Within transition-state theory with Eckart tunneling on CCSD(T)//ωB97X-D3(BJ), the gas-phase proton-transfer reaction MoCl2I2 + HI → MoClI3 + HCl (remark: the same calculation in ωB97M-V missed its lab check on rates; part of the path wasn't followed, so the barrier may be higher; its basis overbinds saddles with such heavy atoms, so the barrier is probably too low) is found to have a log10 of the bimolecular rate constant in cm³/(molecule·s) at 100 °C (high-pressure limit) of -18.8, a log10 of the bimolecular rate constant in cm³/(molecule·s) at 200 °C (high-pressure limit) of -17.7, a log10 of the bimolecular rate constant in cm³/(molecule·s) at 300 °C (high-pressure limit) of -16.9 and a log10 of the bimolecular rate constant in cm³/(molecule·s) at 400 °C (high-pressure limit) of -16.3.